Calculated properties

Formula, Space group, System, Method, Remark, Result
BPSG with an atomic ratio B:P:Si = 3:2:14 (modeled as Si28B6P4O75), -, "reaction B-O + CH3OH → B-OCH3 + H-O of one molecule with one B-O bond, single representative site, bond length 1.36 Å, bond angle 139° at the leaving O, nearest neighbors 3 O for the attacked B and 1 B and 1 Si for the leaving O", r2SCAN+rVV10, "barely checked against measurements; the glass is a bond-switching model; probably about 0.2 eV too low, to judge by coupled cluster on molecules", transition-state energy (relative to the free gas and the empty glass) 1.20 eV
gas-phase ligand exchange between ZrF4 and Al(N(CH3)2)3 to form Zr(N(CH3)2)F3 and Al(N(CH3)2)2F, -, -, collision theory for hard spheres 5 Å across, "not checked against measurements; no saddle was found, and the real rate may be far lower; the pair may be trapped as a complex", "log10 of an upper bound on the rate constant in cm³ molecule⁻¹ s⁻¹ (100 °C, high-pressure limit) -9.6; log10 of an upper bound on the rate constant in cm³ molecule⁻¹ s⁻¹ (200 °C, high-pressure limit) -9.6; log10 of an upper bound on the rate constant in cm³ molecule⁻¹ s⁻¹ (300 °C, high-pressure limit) -9.5; log10 of an upper bound on the rate constant in cm³ molecule⁻¹ s⁻¹ (400 °C, high-pressure limit) -9.5"
gallium(III) arsenide, -, "N_As-S_As complex, charge 0, spin 1/2, about Cs symmetry, nucleus: Ga with 4 As at 2.45 to 2.47 Å, 7.57 Å from the atom with the most spin", HSE, this charge is never the stable one; probably depends on the cell's size, net spin on the atom (in its Voronoi cell) 0.012 electrons; net s spin on the atom (in its PAW sphere) 0.006 electrons; net p spin on the atom (in its PAW sphere) 0.004 electrons; net d spin on the atom (in its PAW sphere) 0.001 electrons
bare Cu(111), -, "ordered monolayer of the alcohol C10H5F17O (R-OH → RO* + ½ H2, R = 1H,1H,2H,2H-perfluorodecyl), 3.64 molecules per nm², 2 per cell", rev-vdW-DF2, this kind of calculation missed its lab check, "monolayer thickness (from the uncoated surface's top atom to the molecules', not counting H) 14.1 Å"
O interstitial near the amorphous HfO2/amorphous In2O3 interface, -, "on the a-HfO2 side, 3.1 Å from interface 1, bonds to Hf: 3 at charge 0, 3 at charge -2", HISS, one site in one model; includes a wider rearrangement of the stack; the defect moves or rebonds away from this site; not converged with the cell's size; its depth differs with its charge; the same calculation in HSE06 missed its lab check, transition level above valence band of amorphous In2O3 (0/-2) 1.92 eV
the reaction Al(CH3)3* → Al(CH3)2* + CH3* on Mo(110) precovered with 6.2 O per nm², -, 1.12 nm² cell, harmonic transition-state theory on RPBE//rev-vdW-DF2, "may be too fast, as any rise to the separated fragments isn't counted", "log10 of the reaction probability per collision from the gas (300 °C, if the layer doesn't block it) -7.9"
monoclinic hafnia, #14, "Ni_Hf, charge state -2, 2 unpaired electrons, free-carrier scattering neglected, defect concentration 1 × 10²⁰ cm⁻³", HSE06 (partly with r2SCAN force constants) + T-matrix and Boltzmann transport, the same calculation in r2SCAN missed its lab check on dopants that give free carriers; the defect's scattering is probably a little low; leaves out scattering by the defect's spin or reorientation; the host's anharmonic force constants fit less well than usual, mean phonon-defect scattering rate (1.5 THz) 3.9 ns⁻¹; mean phonon-defect scattering rate (2 THz) 14 ns⁻¹; mean phonon-defect scattering rate (3 THz) 56 ns⁻¹; mean phonon-defect scattering rate (4 THz) 65 ns⁻¹; mean phonon-defect scattering rate (6 THz) 61 ns⁻¹; mean phonon-defect scattering rate (8 THz) 84 ns⁻¹
reaction ScCp3(g) + 3/2 [AlI3]2(g) + 6 H2(g) → Al3Sc(s) + 3 CpH(g) + 9 HI(g), -, -, r2SCAN+rVV10//rev-vdW-DF2, "this method missed its lab check, putting depositions too far uphill", electronic reaction energy 11.89 eV; reaction free energy with each gas at 1 bar (200 °C) 8.90 eV; reaction free energy with each gas at 1 bar (300 °C) 8.31 eV; reaction free energy with each gas at 1 bar (400 °C) 7.75 eV
the product complex of the gas-phase oxygen transfer Ru(cymene) + N2O → RuO(cymene) + N2, -, triplet; cymene: p-cymene, r2SCAN-D4//ωB97X-D3(BJ) (ωB97X-V for some structures), not checked against measurements, enthalpy at 298 K relative to the separated reactants -338.7 kJ/mol
ordered Mg0.125Zn0.875Se, #216, "C_Zn, ordered alloy, 24g, Se×4 at 2.46 Å on average", r²SCAN, -, "distance from the C atom to its nearest neighbour, Se (charge +1) 1.97 Å; displacement of the C atom from the lattice site (charge +1) 0.51 Å; distance from the C atom to its nearest neighbour, Se (charge 0) 2.23 Å; displacement of the C atom from the lattice site (charge 0) 0.08 Å; distance from the C atom to its nearest neighbour, Se (charge -1) 1.95 Å; displacement of the C atom from the lattice site (charge -1) 1.37 Å"
NH2NH adsorbed on Rh(111) already carrying 9.9 CO adsorbates per square nanometre, -, supercell area of 1.01 nm², rev-vdW-DF2, -, net Bader charge on the adsorbate 0.02 e; work function change on adsorption -0.70 eV; highest harmonic wavenumber of the adsorbate 3308 cm-1
reaction Ir(CH2CHCHCH2)(Cp)* → Ir(CH2CHCHCH2)* + (Cp)* on Ir(111) precovered with 1.9 (Cp) per nm², -, supercell area of 1.61 nm², harmonic transition-state theory on RPBE//rev-vdW-DF2, "the layer has a lower arrangement that the search missed; DFT didn't follow the whole path; may be too fast, as any rise to the separated fragments isn't counted; the reactant is unbound in this method, so this means little", log10 of the forward rate constant in s⁻¹ (200 °C) -4.2; log10 of the forward rate constant in s⁻¹ (300 °C) -1.1; log10 of the forward rate constant in s⁻¹ (400 °C) 1.0
Al-terminated γ-TiAl(110) with one Al atom replaced by Rh at a depth of 5.5 Å, -, indices given with respect to the four-atom unit cell, r2SCAN+rVV10 on rescaled rev-vdW-DF2 geometries, the same calculation in rev-vdW-DF2 missed its lab check on pure metals; the slab may have a lower magnetic state, "substitution energy (Rh taken from solid Rh, Al returned to solid Al) -0.51 eV"
gallium(III) nitride, -, "Fe_Ga-Mg_Ga complex, charge -1, Cs symmetry, local vibrational mode: the 3rd highest of 3, in a phonon gap", PBEsol at r2SCAN's lattice, "its lab check passed, but had no case like this", harmonic wavenumber 351 cm-1
quartz (silicon dioxide), #154, "N_O-Li_i complex, charge -1, spin 1/2, about C1 symmetry, nucleus: O with 2 Si at 1.60 to 1.74 Å and 1 Li at 1.85 Å, 1.74 Å from the atom with the most spin", PBEsol on HSE06 geometries, this charge is never the stable one, isotropic ¹⁷O hyperfine coupling a -168 MHz; axial ¹⁷O hyperfine coupling b (A∥ = a + 2b) -12.5 MHz; quadrupole coupling eQVzz/h of ¹⁷O -4.61 MHz; net spin on the atom (in its Voronoi cell) 0.113 electrons
a-InGaZnO (In:Ga:Zn = 4:1:1), -, "Zn atom (neighbours O at 1.94, 1.96 and 2.22 Å; H at 1.60 Å; nearest metal In at 2.79 Å; 1.6 Å from the defect) at an O vacancy with one H 2.9 Å away (charge -1; as H on metal; the missing O was bonded to 3 In and 1 Zn; the metals nearest to the vacant site are In at 1.9 Å, In at 2.1 Å, Zn at 2.2 Å, In at 2.2 Å and In at 3.6 Å)", LAK on r2SCAN geometries, "such values missed their lab check; a learned potential made the glass; it may ionize in a larger cell; metals trap two of the electrons, and in HSE06 such forms are almost never as stable as charge +1", quadrupole coupling C_Q of ⁶⁷Zn 26.9 MHz; field-gradient asymmetry η 0.22
a-Al2O3 between two TaN(001) contacts, -, "model's 5 Ta atoms bonded to five N, one O and one Ta in the electrode in a stack", PBEsol on r2SCAN geometries, "atoms' shifts narrowly missed their lab check; one small model of the interface; the stack has a lower, rebuilt form", mean initial-state Ta 4f binding-energy shift (relative to the mean line inside the electrode) -0.06 eV; lowest initial-state Ta 4f binding-energy shift (relative to the mean line inside the electrode) -0.15 eV; highest initial-state Ta 4f binding-energy shift (relative to the mean line inside the electrode) -0.03 eV
H in place of one Zr atom 4.3 Å below the Si-terminated ZrSi2(021) surface, -, "axes c < a < b, H sits at the side of the vacancy, whose formation is included", rev-vdW-DF2, this method missed its lab check on pure metals, "substitution energy (H taken from gaseous ½ H2, Zr returned to solid Zr) 4.59 eV; segregation energy (from the like site 4.6 Å deep, negative if this site is favored) 0.12 eV"
amorphous In-Ga-Zn oxide (In:Ga:Zn = 2:1:2), -, "28 Zn atoms, defect-free, quenched sample 6", r²SCAN, not checked against measurements; a learned potential made the glass, standard deviation over atoms of the initial-state Zn 1s shift 0.22 eV; lowest initial-state Zn 1s binding-energy shift (relative to their mean) -0.40 eV; highest initial-state Zn 1s binding-energy shift (relative to their mean) 0.52 eV
O vacancy with 2 added H atoms near the amorphous HfO2/amorphous SiO2 interface, -, "a-HfO2 side of interface 1, d = 2.7 Å", TASK, one site in one model; a metastable level in HSE06; the same calculation in HSE06 missed its lab check, transition level above valence band of amorphous HfO2 (+1/0) 1.69 eV; transition level above valence band of amorphous HfO2 (-1/-2) 4.31 eV
monoclinic ZrO2, P21/c, "Te on O's site, charge -1, spin 1/2, on the O site with 3 Zr at a mean 2.09 Å, about C1 symmetry, nucleus: O with 4 Zr at 2.14 to 2.28 Å, 2.25 Å from the atom with the most spin", r2SCAN on HSE06 geometries, in a test radical the isotropic part was over 25% off the all-electron value, isotropic ¹⁷O hyperfine coupling a -0.06 MHz; axial ¹⁷O hyperfine coupling b (A∥ = a + 2b) -2.10 MHz
"surface step CH2NH2* → CH2* + NH2* on aluminum/copper-terminated η2-CuAl(001), cell axes b < c < a", -, -, harmonic transition-state theory on optB88-vdW//rev-vdW-DF2, the same calculation in rev-vdW-DF2 missed its lab check on barriers, "log10 of the forward rate constant in s⁻¹ (200 °C) 0.2; log10 of the forward rate constant in s⁻¹ (300 °C) 2.8; log10 of the forward rate constant in s⁻¹ (400 °C) 4.7; log10 of the backward rate constant in s⁻¹ (300 °C, per site at unit coverages) -3.1"
an extra Ta atom in amorphous Si2N2O, -, "charge +1, Fermi level at mid-gap, mean over cells' lowest sites", r²SCAN, not checked against measurements; a learned potential made the glass; the guest binds to a flaw of the glass in some cells; the glass settled further in some cells, solution energy (against bulk Ta) 1.84 eV; solution energy (against a free Ta atom) -6.08 eV
Al(dmap)(CH3)2 adsorbed on Al-terminated NiAl(100), -, dmap: 1-dimethylamino-2-propoxide, optB88-vdW//rev-vdW-DF2, "the same calculation in rev-vdW-DF2 missed its lab check; some starts fell apart, so it may be short-lived", "adsorption energy (negative if bound) -2.32 eV; formation energy (against Al(s), CH4(g), H2O(g), NH3(g) and H2(g)) 1.59 eV"